Compound & Space group & Case & Functional & Remark & Result \\
\hline
In4N2PAs & P1 & - & vdW-DF-cx & - & density of states N(E) averaged over approximately E_F ± 0.4 eV 0.142 states/eV per atom \\
cubic V₃Al & Pm-3n & Sn_Al, substituted fraction x = 1/8 & DFT (PBEsol) & - & density of states N(E) averaged over approximately E_F ± 0.4 eV 1.452 states/eV per atom \\
V3Ni & Pm-3n & - & HSE12s & - & density of states N(E) averaged over approximately E_F ± 0.4 eV 0.862 states/eV per atom \\
ZrPd14Bi & P4/mmm & neutral Pd vacancy (site 3 of 5), 32-atom cell & r2SCAN meta-GGA & - & density of states N(E) averaged over approximately E_F ± 0.4 eV 0.953 states/eV per atom \\
orthorhombic W₂RuCuAl₄ & Pmm2 & - & WC & - & density of states N(E) averaged over approximately E_F ± 0.4 eV 0.536 states/eV per atom \\
rhombohedral Fe₂TlSnO₆ & R3 & As_Sn, substituted fraction x = 1/4 & r2SCAN meta-GGA & doubtful: the cells may differ in a second way, such as a distortion that only some of them made, so their differences needn't come from the stated change & density of states N(E) averaged over approximately E_F ± 0.4 eV 0.280 states/eV per atom; spin polarisation of the electronic states near the Fermi level -38.27 %; total spin magnetic moment of the cell 1.012 μ_B \\
Zr4NbN4 & I4/m & - & r2SCAN meta-GGA & - & density of states N(E) averaged over approximately E_F ± 0.4 eV 0.326 states/eV per atom \\
Ti3AuN2 & P63/mmc & - & HSE06 hybrid DFT & - & density of states N(E) averaged over approximately E_F ± 0.4 eV 0.417 states/eV per atom \\